DFT results

Q: What does LAK give for Zn2LaSi2 (P4/mmm) (in the Mg2LaSi2 lattice)?
A: The average DOS within approximately ±0.2 eV of the Fermi level is 0.270 states/eV per atom.

Task: estimate the OFR2 result for Ru5Ni (P-6m2) (in the Ru5Pt lattice).
Answer: average DOS within approximately ±0.2 eV of the Fermi level 1.065 states/eV per atom

Task: estimate the WC result for SrPb2SnO (P4/mmm).
Answer: calculated band gap Eg 0.00 eV

Q: What does DFT-r2SCAN give for SrAgIn (C2/m)?
A: The mean atomic volume is 27.7 Å^3/atom.